Computed values

When the Ba4Mn3O10(010) surface [No. 64] (top layer BaO, then Mn, from the bulk band edges) is calculated with r²SCAN+U, the ionization energy is 3.87 eV.